## K5BaNb6O18 in P-3m1
DFT-r2SCAN results
theoretical band gap: 0.0 eV

## KTaMoO₆ in P4bm, (001) face
r²SCAN+rVV10 results
remark: may be polar
surface energy: 0.9 J/m2